Calculated properties

Crystal	Space group	System	Theory	Volume [Å³/atom]
CuAlTi2O6	R3	[1-100] axis strained uniaxially by -1%	rigid-ion Morse (force field)	9.5
ScGaAl2O6	R3	R3 atomic arrangement with 50% mixed pairs	SevenNet-l3i5 (machine-learned potential)	9.8
NbWMo2Se8	Pmm2	(010)-plane biaxial strain: +1.5%	rev-vdW-DF2	21.8
MnTiS2Br2	Pmm2	-	LDA	20.3
LaCrTeO6	P-31c	-	r2SCAN	13.4
NaCa2LaTi4O12	P-42m	(100)-plane biaxial strain: +1.6%	PBE	11.9
FePdB2	Amm2	+1.2% biaxial strain in the (001) plane	PBE	9.4
ZrSnSe4	P-3m1	(0001)-plane biaxial strain: -1.2%	PBE+D3(BJ)	24.5